GGA-PBEsol run on CoAuInSb (space group Pm), 50% unlike-species pairs, Pm ordering finished: volume = 19.4 Å³/atom
r²SCAN+D3(BJ) run on InSbTe3 (space group Cmm2) finished: density = 6.331 g/cm³, mean distance to the nearest neighbour = 2.954 Å, lattice constant a = 4.239 Å, lattice constant b = 21.11 Å, lattice constant c = 7.259 Å
r²SCAN run on Ti₃W₃Al₂C₄ (space group P3m1), +0.8% [0001] uniaxial strain finished: density of states within about 0.4 eV of the Fermi level = 0.375 states/eV per atom, energy relative to the unstrained cell = 0.762 meV/atom, uniaxial stress, positive in tension = 2.559 GPa
SOGGA run on V₃Mn₄Si (space group Pmmm) (remark: doubtful) finished: net magnetic moment = 0.17 μB/atom
LAK run on MnAl (space group Pm3̄m) finished: net magnetic moment = 1.71 μB/atom
r²SCAN+rVV10 run on C₁₀H₄Br₂N₄S₄ (space group P2₁/c), P = 2 GPa finished: hole mass (harmonic mean over directions) = 1.039 m_e
r²SCAN+rVV10 run on ZrNbSe4 (space group P2/m), +1.5% uniaxial strain along [001] finished: lattice constant a = 6.194 Å, lattice constant b = 3.615 Å, lattice constant c = 6.404 Å, density = 5.791 g/cm³, mean distance to the nearest neighbour = 2.632 Å, shortest distance from Zr to its first shell of neighbours = 2.678 Å
GGA-PBEsol run on Pt₃PdFe₄ (space group P4mm) finished: formation energy = -0.13 eV/atom
r²SCAN run on Ga5Al3As8 (space group R3m), +1% uniaxial strain along [11-20], other dimensions held finished: mean electron effective mass = 0.08 m_e
M11-L run on Ga₃Al₂P₂Sb₃ (space group I4̄m2) finished: computed band gap = 0.82 eV
GGA-PBEsol run on LiAgB₂S₄ (space group I4̄) finished: volume = 15.2 Å³/atom
r²SCAN+D3(BJ) run on HfTiZr₂O₈ (space group C2) finished: mean distance from the O site to its 3 nearest neighbours = 2.072 Å
optB88-vdW run on AgHfNbC (space group P2/m) (remark: doubtful: it includes the strain energy of another functional's geometry) finished: formation energy = -0.44 eV/atom
AM05 run on Tl4WO5 (space group I4) finished: mean electron effective mass = 0.36 m_e
rVV10 run on C8H12 (space group C2/c), at 2 GPa finished: hole mass (harmonic mean over directions) = 4.503 m_e
MACE-MPA-0 (machine-learned potential) run on MnGe₂SSe₂ (space group Imm2) finished: volume = 20.9 Å³/atom
optB88-vdW run on CaLaPd₂As₂ (space group P3̄m1) finished: formation energy = -1.15 eV/atom
EAM (force field) run on TaPd₂Au (space group I4/mmm) (remark: doubtful: it relaxed to a cell whose proportions differ from the given one's by over 8%) finished: volume = 16.3 Å³/atom
SevenNet-0 (machine-learned potential) run on inverse Heusler Fe₂CoGe finished: shear modulus (Hill average) = 21.04 GPa, Young's modulus (Hill average) = 60.87 GPa, elastic constant C11 = 204.5 GPa, elastic constant C12 = 180.9 GPa, elastic constant C44 = 30.94 GPa, Poisson's ratio (Hill average) = 0.446
r²SCAN run on GeBi₂S₂Te₂ (space group Pmm2) finished: lattice constant a = 5.859 Å, lattice constant b = 6.068 Å, lattice constant c = 12.25 Å, density = 6.177 g/cm³, mean distance to the nearest neighbour = 2.650 Å, shortest distance from S to its first shell of neighbours = 2.261 Å
HSE run on MgBi₂O₄ (space group C2/m), P = 6 GPa finished: volume = 13.3 Å³/atom
HSE run on Mn₃Fe₂Co₃ (space group Pmm2) (remark: doubtful: it includes the strain energy of another functional's geometry) finished: formation energy = 0.69 eV/atom
r²SCAN+SOC run on LaAgIn₅ (space group P4/mmm) finished: formation energy = -0.36 eV/atom
MACE-MPA-0 (machine-learned potential) run on RuInSe₄ (space group P2₁/c) (remark: doubtful: it relaxed to a cell whose proportions differ from the given one's by over 8%) finished: lowest optical phonon at the zone centre (negative if imaginary) = 37.74 cm⁻¹